Computed values

With DD-PBE0 on HSE06 geometries, we obtain for Ni on Al's site in wurtzite AlN (P63mc) (charge 0, spin 3/2, about C3v symmetry, nucleus: Al with 4 N at 1.88 to 1.90 Å, 3.08 Å from the atom with the most spin, mean of 3 alike) (remark: the isotropic part lacks core polarization) a ²⁷Al Fermi contact coupling A_iso of -0.19 MHz and a ²⁷Al dipolar hyperfine coupling b (A_∥ = a_iso + 2b) of 0.61 MHz.
Calculations on Ga incorporated on the Al sublattice neighboring Ga incorporated on the Al sublattice in alpha-Al₂O₃ (R3̄c) (charge -1, spin 1/2, about C1 symmetry, nucleus: Al with 6 O at 1.80 to 1.99 Å, 3.72 Å from the atom with the most spin) with HSE06 (remark: this charge is never the stable one; the isotropic part lacks core polarization) yield a ²⁷Al Fermi contact coupling A_iso of 13.4 MHz and a ²⁷Al dipolar hyperfine coupling b (A_∥ = a_iso + 2b) of 0.57 MHz.